According to PBEsol ΔSCF on r2SCAN+rVV10 geometries, a surface W atom (bonded to O and 10 W, and to N of the adsorbate; 1.0 Å below the adsorbate-free surface's top heavy atom) beside the adsorbed product of the step SiMe3(NMe2) → SiMe3* + NMe2* on p(2×1)-O/W(110) (0.5 ML, threefold hollow) (coverage 0.88 per nm²) (remark: its lab check passed, but had no case like this; the product may have lower forms) has a W 4f7/2 binding energy (referenced to the Fermi level, calibrated to one measured line) of 31.63 eV and a ΔBE(W 4f7/2) vs. the substrate peak of 0.24 eV.
At the RPBE ΔSCF on r2SCAN+rVV10 geometries level, a W atom (in F5W; bonded to 5 F, and to N of the surface) of the adsorbed product of the step N-H* + WF6 → N-WF5* + HF on NH-terminated TiN(111) (1 ML of NH on the sites of the next N layer) (coverage 1.08 per nm²) (remark: its lab check passed, but had no case like this; an idealized termination; its calibration, in a metal, may not carry over; the product may have lower forms; less sure for a transition metal in a compound) shows a W 4f7/2 binding energy (referenced to the Fermi level, calibrated to one measured line) of 34.29 eV.
According to r2SCAN ΔSCF, a W atom (bonded to 14 W at 2.73 to 3.22 Å; 4.4 Å into the electrode from the electrode's outer plane) in a stack of W(110)/a-Al2O3/W(110) (remark: atoms' shifts narrowly missed their lab check; one small model of the interface; the stack has a lower, rebuilt form) has a W 4f7/2 BE (vs. E_F, calibrated to one measured line) of 31.10 eV and a W 4f BE shift vs. the electrode-interior average of -0.01 eV.
According to PBEsol ΔSCF on r2SCAN+rVV10 geometries, a W atom (bonded to 4 N, and to N of the surface) of intact adsorbed W(NtBu)2(NMe2)2 on distorted cubic TaN(100) without adsorbates (coverage 0.65 per nm²) (remark: its lab check passed, but had no case like this; the thin slab distorts; the surface is metastable, as it has a lower form; the slab is probably too thin, so it may be 0.4 eV off; its calibration, in a metal, may not carry over; at best metastable, as a reacted form is lower; a bond of the surface opens; less sure for a transition metal in a compound) has a W 4f7/2 binding energy (referenced to the Fermi level, calibrated to one measured line) of 32.64 eV.
According to HSE06 ΔSCF on r2SCAN+rVV10 geometries, a W atom (in Cl5W; bonded to 5 Cl, and to O of the surface) of reacted WCl6 (split into Cl5W (on O and Zr) and Cl (on Zr)) on clean (-111) face of ZrO2 in the monoclinic phase (coverage 0.75 per nm²) (remark: its lab check passed, but had no case like this; its calibration, in a metal, may not carry over; other products may be lower; less sure, as electrons probably drifted into a level that the hole pulls down; functionals disagree widely; less sure for a transition metal in a compound) has an E_B(W 4f7/2) (adsorbate-free surface E_vac = 0, calibrated to one experimental line) of 41.83 eV.
According to HSE06 ΔSCF on r2SCAN+rVV10 geometries, a W atom (in Cl4W; bonded to 4 Cl, and to O of the surface) of the adsorbed product of the step O-H* + WCl5 → O-WCl4* + HCl on hydroxylated α-Al2O3(0001), with 15.3 bridging OH per nm² (coverage 0.73 per nm²) (remark: its lab check passed, but had no case like this; its calibration, in a metal, may not carry over; the product may have lower forms; less sure, as electrons probably drifted into a level that the hole pulls down; about the mean of a spin-split line; less sure for a transition metal in a compound) has an E_B(W 4f7/2) (adsorbate-free surface E_vac = 0, calibrated to one experimental line) of 39.46 eV.
At the PBEsol ΔSCF on r2SCAN+rVV10 geometries level, a W atom (in C6O5W; bonded to 6 C, and to Al of the surface) of reacted W(CO)6 (split into C6O5W (on Al and N) and O (on Al)) on AlN(10-10) (clean surface) (coverage 1.08 per nm²) (remark: its lab check passed, but had no case like this; its calibration, in a metal, may not carry over; other products may be lower; less sure for a transition metal in a compound) shows an E_B(W 4f7/2) (adsorbate-free surface E_vac = 0, calibrated to one experimental line) of 36.59 eV.
At the PBEsol ΔSCF on r2SCAN+rVV10 geometries level, a W atom (in Cl4W; bonded to 4 Cl, and to 2 O of the surface) of the adsorbed product of the step O-H* + O-WCl5* → (O)2WCl4* + HCl (earlier: WCl6 binds at O-H and loses Cl as HCl) on amorphous SiO2 bearing 4.1 OH groups per square nanometer (coverage 0.69 per nm²) (remark: its lab check passed, but had no case like this; one small patch, and a learned potential made the glass; the surface is metastable, as it has a lower form; its calibration, in a metal, may not carry over; the product may have lower forms; less sure, as electrons probably drifted into a level that the hole pulls down; functionals disagree widely; less sure for a transition metal in a compound) shows an E_B(W 4f7/2) (adsorbate-free surface E_vac = 0, calibrated to one experimental line) of 41.78 eV.
At the PBEsol ΔSCF on r2SCAN geometries level, a W atom (bonded to 2 O at 2.08 to 2.11 Å and 8 W at 2.74 to 3.40 Å; 2.4 Å from the defect's centre; in the electrode's outer plane that the polarization points towards) at an O vacancy (2.1 Å into the orthorhombic Hf0.5Zr0.5O2 from the electrode's outer plane that the polarization points towards) in a stack of orthorhombic Hf0.5Zr0.5O2 sandwiched between W(001) electrodes with 6.0 additional O atoms/nm² (remark: atoms' shifts narrowly missed their lab check; one small model of the interface; the stack has a lower, rebuilt form) shows a W 4f7/2 BE (vs. E_F, calibrated to one measured line) of 31.45 eV, a W 4f binding energy shift with respect to the average peak position within the electrode without the defect of 0.40 eV, a W 4f ΔBE (initial-state part, ref. mean BE inside the electrode without the defect) of 0.65 eV and a W 4f CLS, final-state part (ref. electrode interior mean, no defect) of -0.25 eV.